Calculated properties

Formula; Case; Method; Remark; Si(attacked)–C(leaving) distance [Å]; d(Si–Br) between the attacked atom and the Br from the molecule [Å]; d(Br_molecule–H_transferred) [Å]; Internuclear distance r from the migrating H to the leaving-group C [Å]
amorphous silicon oxycarbide with 9% C and no H (modelled as Si42C10O64); reaction Si-C + HBr → Si-Br + H-C of one molecule with one Si-C bond, at one 1.97 Å bond picked for a low transition state, with the attacked Si bonded to 2 O and 2 C, and the leaving C to 4 Si at angles of 84°, 104° and 129° to the bond, in the product; r2SCAN+rVV10; the glass is a bond-switching model; 3.10; 2.35; 2.19; 1.10